Computed values

crystal  space group  system  method  volume per atom [Å3/atom]
tetragonal Sr2RhH5  I4mm  -  MACE-MPA-0 (machine-learned potential)  14.0
rhombohedral BaPb3  R-3m  +2.25% [0001] uniaxial strain  PET-MAD-S 1.6 (machine-learned potential)  34.7